Simulation summary

formula & case & theory & remark & isotropic ⁶⁹Ga hyperfine coupling [MHz] & principal ⁶⁹Ga hyperfine value (smallest in size) [MHz] & principal ⁶⁹Ga hyperfine value (middle in size) [MHz] & principal ⁶⁹Ga hyperfine value (largest in size) [MHz] \\
\hline
amorphous mixed oxide of indium, gallium and zinc in the atomic proportions 5:1:3 & Ga atom (neighbours O at 1.79, 1.82 and 1.89 Å; nearest metal Zn at 3.14 Å; 2.32 Å from the defect) with the most spin in its sphere at an O vacancy holding one H (charge 0; as H on metal; the missing O was bonded to 1 Ga and 2 Zn; nearest metals Zn at 1.6 Å, Zn at 2.0 Å, Ga at 2.3 Å, In at 3.1 Å and Ga at 3.4 Å) & HSE06 on r2SCAN geometries & not checked against measurements; a learned potential made the glass; it may ionize in a larger cell; this method's Ga and In couplings were 30 to 70% too small in two measured radicals; the isotropic part lacks core polarization; this form is never the stable one in HSE06 & 1276 & 1221 & 1225 & 1382 \\
amorphous mixed oxide of indium, gallium and zinc in the atomic proportions 1:1:4 & Ga atom (neighbours O at 1.85, 1.87 and 1.89 Å; nearest metal Zn at 2.87 Å; 1.76 Å from the defect) with the most spin in its sphere at an O vacancy with one H 2.5 Å away (charge 0; as H on metal; the missing O was bonded to 1 In, 1 Ga and 2 Zn; the metals nearest to the vacant site are Ga at 1.8 Å, Zn at 2.1 Å, In at 2.4 Å, Zn at 2.5 Å and Ga at 3.3 Å) & r2SCAN & not checked against measurements; a learned potential made the glass; this method's Ga and In couplings were 30 to 70% too small in two measured radicals; the isotropic part lacks core polarization; this form is never the stable one in HSE06 & 1721 & 1651 & 1653 & 1859 \\
amorphous In-Ga-Zn oxide (In:Ga:Zn = 1:3:6) & Ga atom (neighbours O at 1.86, 1.87 and 1.91 Å; nearest metal Zn at 3.03 Å; 2.13 Å from the defect) with the most spin in its sphere at an O vacancy holding one H (charge 0; as H on metal; the missing O was bonded to 1 In, 1 Ga and 1 Zn; nearest metals Ga at 2.1 Å, Zn at 2.2 Å, In at 2.2 Å, Zn at 3.3 Å and Zn at 3.5 Å) & r2SCAN & not checked against measurements; a learned potential made the glass; it may ionize in a larger cell; this method's Ga and In couplings were 30 to 70% too small in two measured radicals; the isotropic part lacks core polarization; this form is never the stable one in HSE06 & 3758 & 3679 & 3681 & 3915 \\
amorphous Ga-Zn oxide (Ga:Zn = 2:1) & Ga atom (neighbours O at 1.87, 1.91 and 1.94 Å; nearest metal Zn at 2.85 Å; 3.33 Å from the defect) with the most spin in its sphere at an O vacancy holding one H (charge 0; as H on metal; the missing O was bonded to 2 Ga and 2 Zn; nearest metals Zn at 1.9 Å, Ga at 2.0 Å, Zn at 2.4 Å, Ga at 2.4 Å and Zn at 3.4 Å) & r2SCAN & not checked against measurements; a learned potential made the glass; it may ionize in a larger cell; this method's Ga and In couplings were 30 to 70% too small in two measured radicals; the isotropic part lacks core polarization; this form is never the stable one in HSE06 & 2858 & 2806 & 2806 & 2961 \\
underdense amorphous InGaZnO4 of density 5.53 g/cm³ & Ga atom (neighbours O at 1.87, 1.92, 1.96 and 2.01 Å; nearest metal Zn at 2.76 Å; 2.02 Å from the defect) with the most spin in its sphere at an O vacancy with one H 2.6 Å away (charge 0; as H on metal; the missing O was bonded to 1 Ga and 3 Zn; the metals nearest to the vacant site are Ga at 2.0 Å, Zn at 2.3 Å, Zn at 2.6 Å, Zn at 2.8 Å and Zn at 3.3 Å) & r2SCAN & not checked against measurements; a learned potential made the glass; the structure isn't a minimum in HSE06; it may ionize in a larger cell; this method's Ga and In couplings were 30 to 70% too small in two measured radicals; the isotropic part lacks core polarization; this form is never the stable one in HSE06 & 1396 & 1357 & 1359 & 1471 \\
amorphous In-Ga-Zn oxide (In:Ga:Zn = 1:1:2) & Ga atom (neighbours O at 1.84, 1.84, 1.88 and 1.90 Å; nearest metal In at 3.08 Å; 6.63 Å from the defect) at an O vacancy holding one H (charge 0; as H on metal; the missing O was bonded to 2 Ga and 1 Zn; nearest metals Ga at 1.5 Å, Zn at 2.0 Å, In at 3.0 Å, Zn at 3.2 Å and Zn at 3.3 Å) & r2SCAN & not checked against measurements; a learned potential made the glass; this method's Ga and In couplings were 30 to 70% too small in two measured radicals; the isotropic part lacks core polarization; this form is never the stable one in HSE06 & 155 & 151 & 151 & 165 \\
amorphous mixed oxide of indium, gallium and zinc in the atomic proportions 1:2:1 & Ga atom (neighbours O at 1.78, 1.79 and 1.89 Å; nearest metal Zn at 2.73 Å; 1.83 Å from the defect) at an O vacancy with one H 3.8 Å away (charge 0; as H on metal; the missing O was bonded to 1 In and 2 Ga; the metals nearest to the vacant site are In at 1.5 Å, Ga at 1.8 Å, Zn at 2.3 Å, Ga at 2.8 Å and Zn at 3.7 Å) & r2SCAN & not checked against measurements; a learned potential made the glass; this method's Ga and In couplings were 30 to 70% too small in two measured radicals; the isotropic part lacks core polarization; this form is never the stable one in HSE06 & 442 & 392 & 398 & 535 \\
amorphous mixed oxide of indium, gallium and zinc in the atomic proportions 2:3:1 & Ga atom (neighbours O at 1.80, 1.84, 1.87 and 1.90 Å; nearest metal In at 3.04 Å; 4.0 Å from the defect) at an O vacancy with one H 2.3 Å away (charge 0; as H on metal; the missing O was bonded to 2 In and 1 Ga; the metals nearest to the vacant site are Ga at 1.6 Å, In at 1.9 Å, In at 3.3 Å, In at 3.4 Å and Ga at 3.6 Å) & LAK on r2SCAN geometries & not checked against measurements; a learned potential made the glass; the isotropic part lacks core polarization; this form is never the stable one in HSE06 & 43.9 & 41.8 & 42.0 & 47.8 \\
amorphous mixed oxide of indium, gallium and zinc in the atomic proportions 1:3:2 & Ga atom (neighbours O at 1.78, 1.82 and 1.83 Å; nearest metal Zn at 2.65 Å; 1.9 Å from the defect) at an O vacancy with one H 4.2 Å away (charge 0; as H on metal; the missing O was bonded to 2 In and 1 Ga; the metals nearest to the vacant site are Ga at 1.9 Å, Zn at 1.9 Å, Zn at 2.3 Å, In at 3.1 Å and Ga at 3.8 Å) & r2SCAN & not checked against measurements; a learned potential made the glass; this method's Ga and In couplings were 30 to 70% too small in two measured radicals; the isotropic part lacks core polarization; this form is never the stable one in HSE06 & 604 & 562 & 566 & 685 \\
amorphous Ga-Zn-O with Ga:Zn = 1:1 & Ga atom (neighbours O at 1.83, 1.85, 1.85 and 1.92 Å; nearest metal Zn at 2.71 Å; 7.12 Å from the defect) at an O vacancy holding one H (charge 0; as H on metal; the missing O was bonded to 2 Ga and 1 Zn; nearest metals Ga at 1.9 Å, Ga at 2.0 Å, Zn at 3.4 Å, Ga at 3.7 Å and Ga at 3.7 Å) & r2SCAN & not checked against measurements; a learned potential made the glass; this method's Ga and In couplings were 30 to 70% too small in two measured radicals; the isotropic part lacks core polarization; this form is never the stable one in HSE06 & 33.9 & 32.1 & 32.6 & 37.0 \\
amorphous Ga2O3 & Ga atom (neighbours O at 1.81, 1.90, 1.92 and 2.03 Å; nearest metal Ga at 2.84 Å; 2.18 Å from the defect) at an O vacancy with one H 2.1 Å away (charge 0; as H on metal; the missing O was bonded to 2 Ga; the metals nearest to the vacant site are Ga at 1.2 Å, Ga at 2.2 Å, Ga at 3.2 Å, Ga at 3.5 Å and Ga at 3.5 Å) & LAK on r2SCAN geometries & not checked against measurements; a learned potential made the glass; the isotropic part lacks core polarization; this form is never the stable one in HSE06 & 183 & 167 & 170 & 211 \\
amorphous Ga-Zn oxide (Ga:Zn = 5:1) & Ga atom (neighbours O at 1.79, 1.87 and 1.94 Å; nearest metal Ga at 3.01 Å; 1.7 Å from the defect) at an O vacancy (charge +1; the missing O was bonded to 3 Ga; nearest metals Ga at 1.5 Å, Ga at 1.7 Å, Ga at 3.0 Å, Ga at 3.2 Å and Ga at 3.6 Å) & r2SCAN & not checked against measurements; a learned potential made the glass; this method's Ga and In couplings were 30 to 70% too small in two measured radicals; the isotropic part lacks core polarization; this form is never the stable one in HSE06 & 771 & 721 & 727 & 864 \\
amorphous In-Ga-O with In:Ga = 1:2 & Ga atom (neighbours O at 1.84, 1.86 and 1.88 Å; nearest metal Ga at 3.01 Å; 2.94 Å from the defect) with the most spin in its sphere at an O vacancy holding one H (charge 0; as H on metal; the missing O was bonded to 1 In and 2 Ga; nearest metals Ga at 1.8 Å, In at 2.2 Å, Ga at 2.3 Å, Ga at 3.3 Å and Ga at 3.7 Å) & r2SCAN & not checked against measurements; a learned potential made the glass; this method's Ga and In couplings were 30 to 70% too small in two measured radicals; the isotropic part lacks core polarization; this form is never the stable one in HSE06 & 2536 & 2459 & 2459 & 2689 \\
amorphous mixed oxide of indium, gallium and zinc in the atomic proportions 1:4:1 & Ga atom (neighbours O at 1.88, 1.90 and 1.90 Å; nearest metal Ga at 2.66 Å; 1.44 Å from the defect) at an O vacancy with one H 3.0 Å away (charge 0; as a hydroxyl; the missing O was bonded to 1 In and 2 Ga; the metals nearest to the vacant site are Ga at 1.4 Å, In at 1.7 Å, Ga at 1.7 Å, Ga at 3.3 Å and Ga at 3.4 Å) & HSE06 on r2SCAN geometries & not checked against measurements; a learned potential made the glass; it may ionize in a larger cell; this method's Ga and In couplings were 30 to 70% too small in two measured radicals; the isotropic part lacks core polarization & -184 & -142 & -203 & -208 \\